Crystal  Symmetry  Functional  Average atomic basin volume of lanthanum from Bader analysis [Å3]  Average atomic basin volume of rhodium from Bader analysis [Å3]  Average atomic basin volume of aluminum from Bader analysis [Å3]
LaRhAl4  Cmcm  r²SCAN  22.2  33.2  15.1